Computed values

Ag2Te3 in Fdd2, +3.6% shear strain between [001] and [100]
functional: HSE06
calculated E_gap: 0.48 eV

F4MnZn in Pnc2
functional: PBEsol
remark: not the ground state
calculated E_gap: 0.93 eV

C10H7Sb3 in P-1, at 1.5 GPa
functional: LDA
calculated E_gap: 0.33 eV

InPd3 in Pm-3m, +1.2% biaxial strain in the (110) plane
functional: SCAN+rVV10
calculated E_gap: 0.00 eV

As2Mg in Cmce, on the lattice of MgP2
functional: LAK
calculated E_gap: 0.70 eV

AlGaIn2N4 in Imm2
functional: TPSSh
calculated E_gap: 1.02 eV

ReV in P21/m, +1.5% shear strain between [010] and [100]
functional: MVS
calculated E_gap: 0.00 eV

CCl3F3Si in C2/m
functional: HSE06+D3
calculated E_gap: 7.86 eV